First-principles data

One impact of a neutral 35 eV Ar atom on pristine (-111) facet of m-HfO<sub>2</sub> (incident along the normal, aimed at a point 0.1 Å from the middle of the widest gap between the top atoms, on a line that passes 0.30 Å from O 2.0 Å below the top and 1.78 Å from Hf 1.5 Å below the top, slab at 0 K, depths below the host's highest atom, negative above it) was studied in r2SCAN molecular dynamics (remark: one trajectory, not a mean), where its projectile–nearest-atom separation at 28.9 fs equals 1.56 angstrom, its projectile–nearest-atom separation at 39.9 fs equals 1.57 angstrom, its projectile–nearest-atom separation at 83.1 fs equals 2.32 angstrom, its projectile–nearest-atom separation at 115.8 fs equals 3.00 angstrom, its projectile–nearest-atom separation at 130.3 fs equals 3.17 angstrom and its projectile–nearest-atom separation at 158.8 fs equals 3.67 angstrom.

Within r2SCAN molecular dynamics, one impact of a neutral 50 eV Ar atom on Si(100)-2×1 fully covered by Cl-Si-Si-Cl dimers (incident at 55° from the normal, on a line that passes 1.76 Å from Cl 1.9 Å above the top and 0.50 Å from Cl 1.9 Å above the top, slab at 0 K, depths below the host's highest atom, negative above it) (remark: one trajectory, not a mean) is found to have a projectile–nearest-atom separation at 0.8 fs of 3.67 angstrom, a projectile–nearest-atom separation at 5 fs of 3.12 angstrom, a projectile–nearest-atom separation at 9.2 fs of 2.61 angstrom, a projectile–nearest-atom separation at 13.4 fs of 2.19 angstrom, a projectile–nearest-atom separation at 17.8 fs of 1.97 angstrom and a projectile–nearest-atom separation at 22.2 fs of 2.04 angstrom.

Within r2SCAN molecular dynamics, one impact of a neutral 5 eV F atom on Mo(110) without adsorbates (incident perpendicular to a 0 K slab, targeted 0.1 Å from the uppermost Mo atom, undeflected path passing 0.10 Å from a top Mo atom and 1.47 Å from one 2.1 Å below the top, depths positive below and negative above the uppermost host atom) (remark: one trajectory, not a mean) is found to have a projectile–nearest-atom separation at 1.1 fs of 3.06 angstrom, a projectile–nearest-atom separation at 8.1 fs of 2.42 angstrom, a projectile–nearest-atom separation at 14.6 fs of 1.77 angstrom, a projectile–nearest-atom separation at 21.1 fs of 1.37 angstrom, a projectile–nearest-atom separation at 26.3 fs of 1.71 angstrom and a projectile–nearest-atom separation at 34.7 fs of 2.56 angstrom.

Within r2SCAN molecular dynamics, one impact of a neutral 25 eV Ar atom on Cu(111) without adsorbates (target at 0 K, bombarded at normal incidence, line of incidence 0.71 and 1.90 Å from two Cu atoms in the top surface plane, depth zero at the highest host atom, negative on the vacuum side) (remark: one trajectory, not a mean) is found to have a projectile–nearest-atom separation at 38 fs of 1.88 angstrom, a projectile–nearest-atom separation at 52.6 fs of 2.00 angstrom, a projectile–nearest-atom separation at 67.2 fs of 2.53 angstrom, a projectile–nearest-atom separation at 80.5 fs of 3.03 angstrom, a projectile–nearest-atom separation at 106.3 fs of 3.74 angstrom and a projectile–nearest-atom separation at 119.2 fs of 4.20 angstrom.

Within r2SCAN molecular dynamics, one impact of a neutral 14 eV Ar atom on graphite(0001) (incident at 45° from the normal, on a line that passes 1.42 Å from C at the top and 0.43 Å from C at the top, slab at 0 K, depths below the host's highest atom, negative above it) (remark: one trajectory, not a mean) is found to have a projectile–nearest-atom separation at 47.4 fs of 2.38 angstrom, a projectile–nearest-atom separation at 59.7 fs of 2.73 angstrom, a projectile–nearest-atom separation at 71.8 fs of 2.82 angstrom, a projectile–nearest-atom separation at 83.9 fs of 3.18 angstrom, a projectile–nearest-atom separation at 107.9 fs of 3.69 angstrom and a projectile–nearest-atom separation at 119.9 fs of 3.83 angstrom.

One impact of a neutral 4 eV Xe atom on bare Pt(111) (incident at 45° from the normal, on a line that passes 1.71 Å from Pt at the top and 0.47 Å from Pt at the top, slab at 0 K, depths below the host's highest atom, negative above it) was studied in r2SCAN molecular dynamics (remark: one trajectory, not a mean), where its projectile–nearest-atom separation at 142.2 fs equals 2.33 angstrom, its projectile–nearest-atom separation at 172.2 fs equals 2.60 angstrom, its projectile–nearest-atom separation at 244.2 fs equals 2.89 angstrom, its projectile–nearest-atom separation at 304.2 fs equals 3.49 angstrom, its projectile–nearest-atom separation at 364.2 fs equals 4.23 angstrom and its projectile–nearest-atom separation at 430.2 fs equals 4.73 angstrom.

Within r2SCAN molecular dynamics, one impact of a neutral 25 eV Ar atom on one-layer-thick 2D MoS<sub>2</sub> (at normal incidence, aiming point 0.1 Å from the center of the largest gap between surface atoms, line of incidence 1.73 and 1.87 Å from two surface S atoms, substrate at 0 K, depths relative to the highest substrate atom, positive into the substrate) (remark: one trajectory, not a mean) is found to have a projectile–nearest-atom separation at 80.6 fs of 2.43 angstrom, a projectile–nearest-atom separation at 164.8 fs of 2.15 angstrom, a projectile–nearest-atom separation at 261.8 fs of 2.51 angstrom, a projectile–nearest-atom separation at 307.9 fs of 3.09 angstrom and a projectile–nearest-atom separation at 334.2 fs of 4.07 angstrom.

One impact of a neutral 15 eV He atom on W(100) without adsorbates (normal incidence, impact parameters 0.77 Å to top-layer W and 1.23 Å to W at depth 1.5 Å, slab at 0 K, depth measured from the topmost host atom, positive inward) was studied in r2SCAN molecular dynamics (remark: one trajectory, not a mean), where its projectile–nearest-atom separation at 0.5 fs equals 3.51 angstrom, its projectile–nearest-atom separation at 2.9 fs equals 2.88 angstrom, its projectile–nearest-atom separation at 5.3 fs equals 2.26 angstrom, its projectile–nearest-atom separation at 7.8 fs equals 1.66 angstrom, its projectile–nearest-atom separation at 11.1 fs equals 1.19 angstrom and its projectile–nearest-atom separation at 14.1 fs equals 1.63 angstrom.

Within r2SCAN molecular dynamics, one impact of a neutral 25 eV Ar atom on restructured variant of non-crystalline Si<sub>3</sub>N<sub>4</sub> carrying both NH and F (incident along the normal, aimed at a point 0.1 Å from the highest Si atom, on a line that passes 0.69 Å from F 0.6 Å above the top and 0.10 Å from Si 0.8 Å below the top, slab at 0 K, depths below the host's highest atom, negative above it) (remark: one trajectory, not a mean; a learned potential made the glass) is found to have a projectile–nearest-atom separation at 1.2 fs of 3.21 angstrom, a projectile–nearest-atom separation at 7.1 fs of 2.58 angstrom, a projectile–nearest-atom separation at 13.1 fs of 1.98 angstrom, a projectile–nearest-atom separation at 19.7 fs of 1.61 angstrom, a projectile–nearest-atom separation at 29.1 fs of 2.21 angstrom and a projectile–nearest-atom separation at 42.2 fs of 2.06 angstrom.